First-principles data

Cu2Ga2GeO6 in C2/m, at 9 GPa by PET-OMat-S (machine-learned potential) => lowest zone-center optical phonon frequency (negative if imaginary) 89.61 cm⁻¹